Computed values

Formula	System	Method	Remark	Log10 of the equilibrium fractional coverage by the intact molecule, ignoring reactions (250 °C)
amorphous SiO2 with 4.1 OH per nm²	(cyclopentadienyl)tris(dimethylamido)hafnium adsorbed on a full inhibitor layer of bis(dimethylamino)dimethylsilane (bound by SiMe2(NMe2)2 + H* → SiC4H12N* + C2H7N; 2.1 per nm²), less one molecule per cell,, 1.45 nm² cell, gas at 10 Pa	transition-state theory on r2SCAN+rVV10	not checked against measurements; one patch of a glass that a learned potential made; the reference layer relaxed to a lower form; the slab has a lower form; with estimated vibrations	-7.7